First-principles data

crystal	symmetry	case	functional	remark	result
HfWO4	Pmmm, No. 47	(010) surface plane, film 3.4 angstroms in thickness	PBE	doubtful: it includes the strain energy of another functional's geometry	specific surface energy 1.17 J/m2
calcium zirconium sulfide (CaZrS3)	Pnma, No. 62	(010) surface plane, film 3.7 angstroms in thickness	HSE06@PBE	-	E_vac − E_CBM 3.44 eV
Pb2Sn2S2TeSe	P4/mmm, No. 123	-	LDA	-	calculated band-gap energy 0.00 eV
face-centered cubic lead	-	-	RPBE	doubtful	DOS within ~0.4 eV of EF 0.527 states/eV per atom
TiPtSiGe	Pmc21, No. 26	(010) surface plane, film 13.1 angstroms in thickness	r2SCAN	doubtful: it includes the strain energy of another functional's geometry	specific surface energy 1.51 J/m2
RbAuI3	C2/m, No. 12	-	MACE-MPA-0 (machine-learned potential)	-	formation energy per atom -0.83 eV/atom
Sn2GeSi7	Cm, No. 8	V_Si⁰ (site 1 of 7), supercell size: 30 atoms	PBEsol	doubtful: a label or description may not fit the structure that was computed	DOS within ~0.4 eV of EF 0.229 states/eV per atom
aluminum niobate (AlNbO4)	Pbcn, No. 60	Sn_Al, substituted fraction x = 1/8	PET-OMat-S (machine-learned potential)	-	energy of substitution 4.09 eV
B20 nickel monosilicide	P213, No. 198	(001) surface plane, film 6.7 angstroms in thickness	LDA	-	DOS within ~0.2 eV of EF 0.361 states/eV per atom
MgPbS2	Pmmn, No. 59	(010) surface plane, film 14.2 angstroms in thickness	r2SCAN	-	calculated band-gap energy 1.66 eV
HfTiN	Cmmm	(100) surface, 13.9 Å film	PBEsol	-	DOS within ~0.2 eV of EF 0.614 states/eV per atom
NbMoW2S3Se5	Pm, No. 6	-	PBE+D3(BJ)	-	mean nearest-neighbour (NN) distance of tungsten for a coordination number of 6 2.488 Å; mean nearest-neighbour (NN) distance of molybdenum for a coordination number of 6 2.493 Å